First-principles data

formula & method & distance to the nearest Nb atom (at the step's foot) [Å] & Bader charge (at the step's foot) [e] & magnitude of its Hirshfeld spin moment (at the step's foot) [μB] \\
\hline
a single Ni adatom at a close-packed step of Nb(110) & PBEsol & 2.36 & -0.69 & 0.00 \\